With r2SCAN ΔSCF, we obtain for a silicon monovacancy next to a substitutional germanium impurity at the silicon site in quartz (SiO2) (P3_221) (charge 0, atom: O with 2 O at 1.45 to 1.46 Å, part of the defect) (remark: such values missed their lab check) an O 1s BE shift due to initial-state effects, relative to the perfect lattice of 3.73 eV.